DFT results

With HSE06 on r2SCAN geometries, we obtain for an In atom (bonded to 6 O; 3.65 Å from the defect) at an O vacancy holding one H (charge +1; as H on metal; the missing O was bonded to 2 In and 2 Ga; nearest metals Ga at 1.8 Å, Ga at 2.6 Å, In at 2.7 Å, Ga at 3.5 Å and Ga at 3.5 Å) in amorphous In-Ga oxide (In:Ga = 2:1) (remark: such values missed their lab check, which had only other elements; a learned potential made the glass; includes a lasting rearrangement of the glass) a ¹¹⁵In quadrupolar coupling constant C_Q of -170 MHz.

With DFT (r2SCAN), we obtain for a complex of In replacing Hf and Mg replacing Hf in monoclinic HfO<sub>2</sub> (in its lowest form at each charge) (remark: not checked against measurements) an Ω<sub>rel</sub> for q = -1 with E<sub>F</sub> at the valence-band maximum of 3.9 Å³, a relaxation volume for q = -1, E<sub>F</sub> at the CBM of 3.0 Å³, a gradient of formation energy against tensile biaxial strain, (001) plane, charge -1, p-type limit (E<sub>F</sub> at VBM) of -61 meV/% and a slope of defect formation energy vs. tensile strain, uniaxial stress along [100], charge -1, Fermi level at the valence band edge of -92 meV/%.

Calculations on a complex of Ca replacing Y and Hf replacing Y in cubic Y<sub>2</sub>O<sub>3</sub> (space group Ia-3) (charge -1, spin 1/2, on the Y site with 6 O at a mean 2.28 Å and the Y site with 6 O at a mean 2.28 Å, about C1 symmetry, nucleus: Y with 6 O at 2.24 to 2.38 Å, 3.8 Å from the atom with the most spin) with hybrid DFT (HSE06) (remark: hardly checked against measurements for such a metal; the orbital term is left out, and may be large; the isotropic part lacks core polarization) yield an isotropic part of the ⁸⁹Y hyperfine tensor of -29.0 MHz and an anisotropic ⁸⁹Y hyperfine parameter b (A∥ = a + 2b) of -3.11 MHz.

Calculations on a Ga atom (with a share of the trapped electrons; neighbours O at 1.91, 1.92 and 1.94 Å; nearest metal Ga at 2.51 Å; 1.6 Å from the defect) at an O vacancy (charge 0; the missing O was bonded to 2 Ga and 1 Zn; nearest metals Ga at 1.5 Å, Ga at 1.6 Å, Zn at 3.3 Å, Ga at 3.3 Å and Ga at 3.5 Å) in amorphous gallium-zinc oxide (2:1 Ga:Zn) with LAK ΔSCF on r2SCAN geometries (remark: not checked against measurements; a learned potential made the glass) yield a XPS chemical shift ΔE<sub>b</sub> of the Ga 2p level relative to its mean in the defect-free film of -0.32 eV.

With PBEsol on r2SCAN geometries, we obtain for the recoil ejection of N from the surface of initially bare cubic TaN(100), then modified (added O: 5.2 per nm²) (kick along the outward normal to the N atom, which has 3 N-Ta bonds to the surface and lies 0.81 Å below the highest atom, 0.77 nm² cell at 0 K) (remark: not checked against measurements) a single-point removal energy of neutral N with no geometry optimization of 8.73 eV.

Calculations on the transition state of the gas-phase protolysis PtH(CH3)2Cp + H2 → PtH2(CH3)Cp + CH4 (singlet path) with ωB97X-D3(BJ) yield an imaginary frequency ν‡ (absolute value) of 933 cm^-1, a bond length d_Pt–H of the additional bond between the two reacting species of 1.67 Å, a Mayer bond order of the additional Pt–H bond between the two reactants of 0.36 and a Σq_Hirshfeld (atoms of reactant 1) of -0.05 e.

Calculations on an ordered monolayer of the carboxylic acid C13H26O2 (R-COOH → RCOO* + ½ H2, R = dodecyl) on bare CoSi2(111), ending in a Si-Co-Si trilayer with BEEF-vdW on rev-vdW-DF2 geometries (remark: this kind of calculation missed its lab check; at one density or more, includes a rearrangement of the surface) yield a packing density with the lowest energy per molecule among 3.28, 4.1 and 5.47 of 4.10 molecules/nm².

With PBEsol ΔSCF on r2SCAN+rVV10 geometries, we obtain for a Ga atom (bonded to 3 C, and to N of the surface) of intact adsorbed GaMe3 on (2×1)-reconstructed Si(100) surface with one Si–NH<sub>2</sub> and one Si–H per dimer, all Si–NH<sub>2</sub> on the same side of the row (coverage 0.85 per nm²) (remark: its lab check passed, but had no case like this; its calibration, in a metal, may not carry over) an E<sub>B</sub>(Ga 2p3/2) (adsorbate-free surface E<sub>vac</sub> = 0, calibrated to one experimental line) of 1120.10 eV.

Calculations on a V_O–N complex (2 N in place of 2 O next to the vacancy) near the a-SiO<sub>2</sub>/a-InGaZnO<sub>4</sub> interface in model 2 (1.3 Å into the amorphous InGaZnO4 from interface 2) with DFT (r2SCAN) (remark: one site in one model; a lower structure may be missing; the defect moves or rebonds away from this site; includes a wider rearrangement of the stack; an unsure charge correction; not checked against measurements) yield a ΔE of passivation exchanging atoms with molecular N<sub>2</sub> and O<sub>2</sub> (negative means exothermic), E<sub>F</sub> = midgap of amorphous InGaZnO<sub>4</sub> of 7.27 eV.

Calculations on the bond scission of adsorbed CH<sub>3</sub>CHCHCH<sub>2</sub> that gives CH<sub>2</sub>CHCHCH<sub>2</sub>* and H* on iridium (100) with rev-vdW-DF2 (remark: not checked against measurements) yield an energy change of the surface reaction, each species adsorbed on its own of -0.65 eV.

With HSE06 on r2SCAN geometries, we obtain for an O atom (bonded to 4 In; to 3 In without the defect; 3.79 Å from the defect) at interstitial H (charge -1; as a hydroxyl; nearest metals Zn at 2.5 Å, In at 2.5 Å, In at 2.7 Å, In at 2.8 Å and In at 3.0 Å) in amorphous 4:1:1 indium-gallium-zinc oxide (remark: such values missed their lab check; a learned potential made the glass; metals trap two of the electrons, and in HSE06 such forms are almost never as stable as charge +1; includes a lasting rearrangement of the glass) a nuclear quadrupole coupling constant C_Q of ¹⁷O of -2.64 MHz.

Calculations on Si(OEt)4 adsorbed on bare β-Si3N4(0001) (coverage 0.67 per nm², intact) with r2SCAN+rVV10 (remark: partly dissociated, with a bond stretched by over 18%; the surface is metastable, as it has a lower form) yield a shortest bond from adsorbate Si to surface N of 1.75 Å, a shortest bond from adsorbate O to surface Si of 1.65 Å, a largest adsorption-induced change in Si-O bond length of 0.362 Å, a largest adsorption-induced change in C-O bond length of 0.066 Å and a largest adsorption-induced change in C-H bond length of 0.033 Å.

Calculations on the reaction Cr* + 3 F* + Al(CH3)3(g) → Cr vacancy + CrF2(CH3)(g) + AlF(CH3)2(g) at a top Cr atom (originally bonded to 5 F) on CrF<sub>3</sub>(01-12) (5-fold-coordinated site) (1.27 nm² cell) with r2SCAN+rVV10 (remark: this method missed its lab check on which materials etch; includes a rearrangement of the surface) yield an overall ΔE per removed atom of 5.52 eV.

Calculations on an O vacancy near the interface of orthorhombic Hf0.5Zr0.5O2(100) on amorphous Al2O3 (1.3 Å into the amorphous Al2O3 from interface 1, total charge 0, reaction: the O vacancy + H2 → 2 H on its cations) with r2SCAN+rVV10 (remark: one path at one site in one model; the H2 is bound to the site; not checked against measurements) yield an energy of the transition state relative to the final state of 2.15 eV.

Calculations on an In atom (with a share of the trapped electrons; neighbours O at 2.11, 2.13 and 2.18 Å; nearest metal Ga at 2.75 Å; 1.49 Å from the defect) at an O vacancy (charge 0; the missing O was bonded to 1 In and 2 Ga; nearest metals In at 1.5 Å, Ga at 1.8 Å, Ga at 2.5 Å, Ga at 3.0 Å and Ga at 3.6 Å) in amorphous In-Ga oxide (In:Ga = 1:1) with HSE06 ΔSCF on r2SCAN geometries (remark: not checked against measurements; a learned potential made the glass) yield a XPS chemical shift ΔE<sub>b</sub> of the In 3d level relative to its mean in the defect-free film of -0.15 eV.

With RPBE-D3//r2SCAN+rVV10, we obtain for BF<sub>3</sub> on clean GaN(10-10) (coverage 1.01 per nm², intact) (remark: not checked against measurements; partly dissociated, with a bond stretched by over 18%) an adsorption energy (negative if bound) of -1.66 eV.

With HSE06 (relaxed in HSE06), we obtain for interstitial H in amorphous In-Ga-Zn oxide (In:Ga:Zn = 1:4:1) (174-atom sample no. 6) (remark: a learned potential made the glass; the activation energy is too high, to judge by measurements) a migration energy for long-range transport measured from the global-minimum site, charge state +1 of 1.37 eV.

With rev-vdW-DF2//r2SCAN+rVV10, we obtain for initially bare Ru(10-10), after adsorbing 2.2 H per nm² (0.92 nm² cell) (remark: its electronic state is in doubt; r2SCAN+rVV10 missed its lab check on level shifts; r2SCAN+rVV10's magnetism here may be an artefact) a work function of 5.21 eV and a shift in work function (ΔΦ) caused by the surface modification of 0.20 eV.

With hybrid DFT (HSE06), we obtain for a N interstitial in WO<sub>3</sub> (space group P2<sub>1</sub>/c) (remark: this charge state isn't settled) a closest nitrogen–oxygen distance, charge state +5 of 1.22 Å.

With r2SCAN+rVV10, we obtain for the reaction Si2H6(g) → SiH3* + SiH3* (dissociative adsorption; the two halves go to the two atoms of one dimer) at whichever two nearby dimer atoms give the lowest path (bare Ge and bare Ge) on biaxially strained (−3.0%) clean Ge(001)-(2×1) (2.41 nm² cell) a TS bond distance Si-Ge, shorter of the two bonds formed in the reaction of 2.53 Å, a TS bond distance Si-Ge, longer of the two bonds formed in the reaction of 2.66 Å, a d(Si–Si) at the TS (bond cleaved) of 2.58 Å and a lower bound on the imaginary mode frequency at the first-order saddle point of 187 cm^-1.

With HSE06 on r2SCAN+rVV10 geometries, we obtain for polar Pca2₁ orthorhombic ZrO<sub>2</sub> ((101) film at -3% biaxial strain, uniform polarization reversal through the tetragonal structure) (remark: not checked against measurements) a ferroelectric switching energy barrier of 11.3 meV per formula unit.

With DD-RSH-CAM, we obtain for Nb replacing Sn in alpha-SnO (space group P4/nmm) (remark: an unsure finite-size correction; less sure for a partly filled d or f shell; the host's gap may be too wide; this method missed its lab check) a (2+/+) level relative to the valence band maximum of 0.32 eV.

Calculations on the band of the torsion of CH3 bonded to three Mo (one mode per cell) at the reacting site after the step NMe2* → NMe* + CH3* (earlier: NMe2 is adsorbed alone) on bare Mo(110) (1.1 nm² cell) with DFT (PBEsol) (remark: not checked against measurements; the product may have lower forms) yield an IR intensity per cell from the dynamic dipole normal to the surface of 0.0 km/mol.

Calculations on gas-phase SiHCl<sub>3</sub> activation by Ru(CO)<sub>3</sub> through oxidative addition to yield RuH(SiCl<sub>3</sub>)(CO)<sub>3</sub> with PW6B95-D3(BJ)//ωB97X-D3(BJ) (remark: the same calculation in ωB97M-V missed its lab check on transition metals' reaction enthalpies) yield a ΔH<sub>r</sub>(T = 298 K) of -178.5 kJ mol⁻¹.

With rev-vdW-DF2 with spin-orbit coupling, we obtain for a parallel bilayer of MgCl2 on ZrS2 in AbC BcA stacking (sites lettered from the bottom, anions in capitals, strained to a common lattice) (remark: not checked against measurements) a VB edge position at Γ relative to E<sub>vac</sub> on the upper side of -6.467 eV, a fraction of the VBM state localized on layer 1 from the bottom of 100 %, a fraction of the VBM state localized on layer 2 from the bottom of 0.00 %, an E<sub>CBM</sub> at M w.r.t. the vacuum above the top surface of -5.433 eV, a layer-projected weight of the conduction band minimum (CBM) on layer 1 from the bottom of 100 % and a layer-projected weight of the conduction band minimum (CBM) on layer 2 from the bottom of 0.00 %.

With HSE06 on r2SCAN geometries, we obtain for a Zn atom (bonded to 3 O and 1 H; to 3 O without the defect; 1.80 Å from the defect) at an O vacancy holding one H (charge -1; as H on metal; the missing O was bonded to 4 Zn; nearest metals Zn at 1.6 Å, Zn at 1.8 Å, Zn at 1.8 Å, Zn at 2.5 Å and Zn at 3.4 Å) in amorphous gallium-zinc oxide (1:5 Ga:Zn) (remark: such values missed their lab check; a learned potential made the glass; metals trap two of the electrons, and in HSE06 such forms are almost never as stable as charge +1) a C_Q (e²qQ/h) of ⁶⁷Zn of 21.5 MHz.

Calculations on a Ga atom (with a share of the trapped electrons; neighbours O at 1.82, 1.88 and 1.97 Å; nearest metal Ga at 2.44 Å; 1.87 Å from the defect) at an O vacancy (charge 0; the missing O was bonded to 2 Ga and 1 Zn; nearest metals Ga at 1.6 Å, Ga at 1.9 Å, Zn at 2.6 Å, Ga at 3.0 Å and Ga at 3.1 Å) in amorphous In-Ga-Zn oxide (In:Ga:Zn = 1:2:1) with DFT (r2SCAN) (remark: a learned potential made the glass) yield a gain ΔN<sub>s</sub> in sphere-integrated s-state occupation, referenced to the same atom in the defect-free system of 0.08.

With ωB97M-V//ωB97X-D3(BJ), we obtain for an intermediate of the gas-phase ligand exchange Sc(Me-amd)Cp2 + SiH2Cl2 → ScCp2Cl + SiH2ClN(C(CH3)(NCH3))(CH3) (singlet, with both the old and the new bonds; Me-amd: N,N'-dimethylacetamidinate) (remark: not checked against measurements) a ΔH(298 K) relative to separated reactants of -7.4 kJ mol⁻¹.

Calculations on the Mn_Al-O_i pair in RuAl (space group Pm-3m) (CsCl type structure, 108-site supercell, 1.95 Å apart, sharing no host neighbours, O beside 1 Al) with DFT (r2SCAN) yield a d<sub>min</sub>(O-Al) of 1.75 Å.

With r2SCAN+rVV10, we obtain for tetragonal SrTiO<sub>3</sub>(001), SrO-ended, hydroxylated and restructured, bearing OH bridged between two Sr as well as lattice OH, with 3.3 HCl nm⁻² adsorbed (1.21 nm² cell) (remark: a rebuilt layer, which a real surface needn't reach) a mean Bader charge per added chlorine atom bonded to 1 Sr of -0.79 e and a d(Cl-Sr), mean for added Cl bonded to 1 Sr of 2.894 Å.

With HSE06 ΔSCF on r2SCAN geometries, we obtain for a Ga atom (neighbours O at 1.83, 1.83 and 1.88 Å; H at 1.62 and 2.17 Å; nearest metal Ga at 3.05 Å; 1.62 Å from the defect) at an O vacancy holding two H (charge 0; as two H on metals; the missing O was bonded to 3 Ga; nearest metals Ga at 1.7 Å, Ga at 1.9 Å, Ga at 2.3 Å, Ga at 3.3 Å and Ga at 3.4 Å) in amorphous Ga-Zn oxide (Ga:Zn = 5:1) (remark: not checked against measurements; a learned potential made the glass) a XPS chemical shift ΔE<sub>b</sub> of the Ga 2p level relative to its mean in the defect-free film of 0.25 eV.

Calculations on fluorine interstitial at the Ga-core 30-degree Shockley partial in GaAs (space group F-43m) (Burgers vector 1/6⟨112⟩, line along ⟨110⟩, glide plane (111), core structure: glide set, with its core atoms paired along the line, one defect per 16.0 Å of line) with DFT (r2SCAN) (remark: this method missed its lab check in Si; includes the potential of a charged line, which depends on the cell) yield a segregation energy from the bulk (charge state -1) to the dislocation core (charge state +1), Fermi level at mid-gap, sign chosen so that positive means attraction of 1.65 eV.